formula; space group; theory; result; lab value
KFeTiO4; Pc; r2SCAN+U; magnetization M 0.00 μB per atom; -
CdIn₂S₄; Fd3̄m, #227; DFT (r2SCAN); formation enthalpy -0.81 eV atom⁻¹; -
Sr₃InGeI₅; P3m1, #156; optB86b-vdW; average volume per atom 40.5 Å³/atom; -
RbMnBr3; Cmcm; DFT (r2SCAN); magnetic polarization (J = μ_0M) from r2SCAN 0.00 T; -
NaCl-type RbI; -; DFT-PBE; "ρ 3.36 g/cm3; formation energy with respect to competing phases -988 meV atom⁻¹; cohesive energy of the solid 2.56 eV atom⁻¹"; density 3.55 g/cm³ (NaCl type), cohesive energy 123.6 kcal/mol
ThGeF₈; Cm, #8; r2SCAN+rVV10; "modulus of rigidity (G) 17.3 GPa; tensile modulus 44.4 GPa"; -
RaHfBr₆; R3̄, #148; hybrid DFT (HSE06); calculated E_gap 3.95 eV; -
UReB4; Cmmm; DFT (r2SCAN); formation enthalpy -0.58 eV atom⁻¹; -
Be₁₁C₄N₂; P4̄m2, #115; DFT (r2SCAN); average volume per atom 6.8 Å³/atom; -
Th3SbN3F3; R3m; r2SCAN+rVV10; formation enthalpy -2.82 eV atom⁻¹; -
LaPtP; P6₃/mmc, #194; DFT (r2SCAN); average volume per atom 21.2 Å³/atom; -
CsUO3Cl; C2/m; DFT (r2SCAN); K_0 25 GPa; -